Calculated properties

crystal  space group  expt.  functional  result
NaCdSbS3  C2/c  -  HSE06  high-frequency relative permittivity 6.16; real part of the refractive index 2.48; n_max − n_min 0.126; reflectivity below the band gap 0.181; electronic polarisability 21.4 Å³ per formula unit
CaAl2SiO6  C2  CaAl2SiO6 (clinopyroxene, C2/c): refractive index 1.735 (at 589 nm, greatest principal value)  r2SCAN  high-frequency relative permittivity 2.98; ionic dielectric constant 5.89; real part of the refractive index 1.73; n_max − n_min 0.034; reflectivity below the band gap 0.071; electronic polarisability 9.99 Å³ per formula unit
CuPS₄  C2/c  -  HSE06  high-frequency relative permittivity 5.70; real part of the refractive index 2.39; n_max − n_min 1.028; reflectivity below the band gap 0.168; electronic polarisability 21.0 Å³ per formula unit
LaCuTeSe  P2₁/c  -  r2SCAN and r2SCAN+rVV10  high-frequency relative permittivity 11.2; ionic dielectric constant 9.86; real part of the refractive index 3.34; n_max − n_min 0.227; reflectivity below the band gap 0.291; electronic polarisability 18.2 Å³ per formula unit
AgZnFeF₆  P-31c  -  HSE06  high-frequency relative permittivity 2.44; real part of the refractive index 1.56; n_max − n_min 0.045; reflectivity below the band gap 0.048; electronic polarisability 9.58 Å³ per formula unit
Cd₂ZnTe₂Se  Cmc2₁  -  HSE06  high-frequency relative permittivity 6.75; real part of the refractive index 2.60; n_max − n_min 0.026; reflectivity below the band gap 0.197; electronic polarisability 28.3 Å³ per formula unit
GeSi₂S₆  C2/c  -  r2SCAN  high-frequency relative permittivity 5.20; ionic dielectric constant 2.70; real part of the refractive index 2.28; n_max − n_min 0.139; reflectivity below the band gap 0.152; electronic polarisability 28.7 Å³ per formula unit
CsPrS₂  R-3m  -  HSE06  high-frequency relative permittivity 4.48; real part of the refractive index 2.12; n_max − n_min 0.154; reflectivity below the band gap 0.128; electronic polarisability 16.1 Å³ per formula unit
C₇H₈MnO₇  P3₂21  -  r2SCAN+rVV10 and HSE06  high-frequency relative permittivity 2.54; ionic dielectric constant 2.20; real part of the refractive index 1.59; n_max − n_min 0.036; reflectivity below the band gap 0.052; electronic polarisability 20.4 Å³ per formula unit
Ca4MnFe3O10  P21/c  -  HSE06  high-frequency relative permittivity 4.34; real part of the refractive index 2.08; n_max − n_min 0.063; reflectivity below the band gap 0.123; electronic polarisability 28.0 Å³ per formula unit
ZnTiN₂ (zinc titanium nitride)  P3m1  -  HSE06  high-frequency relative permittivity 8.97; real part of the refractive index 2.99; n_max − n_min 0.418; reflectivity below the band gap 0.249; electronic polarisability 7.34 Å³ per formula unit
MgZn₃Se₄  I-42m  -  HSE06  high-frequency relative permittivity 5.51; real part of the refractive index 2.35; n_max − n_min 0.001; reflectivity below the band gap 0.162; electronic polarisability 27.1 Å³ per formula unit